Computed values

BaNiAlSi2 [Pnma] | r2SCAN | volume per atom: 20.7 Å3/atom
monoclinic Zn3Sb2 (zinc antimonide) [C2/m, #12], spin-unpolarized | r2SCAN+rVV10 | ΔEf: -0.02 eV atom⁻¹ [experiment: Zn3Sb2 (phase not stated): formation enthalpy -30.5 kJ/mol (298 K)]